DFT results

r2SCAN meta-GGA predicts that BeMoTe (#63) has a formation energy per atom of -0.11 eV per atom.